DFT results

Calculations on the reaction Si-O + HF → Si-F + H-O of one molecule with one Si-O bond in amorphous carbon-doped silicon oxide (SiCOH) with a methyl/Si molar ratio of two thirds (represented by Si27C18O45H54) (in the TS for cleavage of one 1.63 Å bond selected for a low saddle-point energy, between the attacked Si (bonded to 3 O, 1 C) and the leaving O (bonded to 2 Si, bond angle 134°)) with r2SCAN+rVV10 (remark: the glass is a bond-switching model; the highest of 2 saddles) yield an imaginary-mode wavenumber with the rest of the host held rigid of 327 cm⁻¹, a leaving-group distance d(Si–O_lg) at the attacked Si of 1.78 Å, a distance from the molecule-derived F to the attacked Si site of 1.99 Å, a distance between the attacking molecule's fluorine and the transferring hydrogen of 1.32 Å and an O(leaving)–H(transferred) distance of 1.08 Å.